| crystal | space group | case | method | E_vac − EF [eV] |
|---|---|---|---|---|
| orthorhombic Sc3ZrAlSi2Te | Cmcm, no. 63 | (010) facet | r²SCAN+rVV10 | 4.02 |
| ScGa3Al2 | P-3m1 | (20-21) surface | r2SCAN | 4.16 |
| orthorhombic Ru4Si3 | Pnma, no. 62 | (102) facet | r2SCAN | 4.70 |
| Ni6Zn2C | P4/mmm | (112) surface | r2SCAN | 5.07 |
| cubic AcAl2 | Fd-3m, no. 227 | (331) facet | r2SCAN | 2.91 |
| tetragonal NiZn3 | I4/mmm, no. 139 | (112) facet, no spin | r2SCAN | 4.72 |
| orthorhombic W2NiRu | Cmcm, no. 63 | (010) facet, no spin | r2SCAN | 4.93 |
| monoclinic CoGe | - | (31-1) facet, no spin | RPBE | 4.43 |